Simulation summary

According to DFT (PBEsol), orthorhombic ZnSiN2 in Pna21 (-0.75% uniaxial strain along [100]) has a longest distance from Zn to its first shell of neighbours of 2.042 Å and a mean transverse strain of 0.184 %.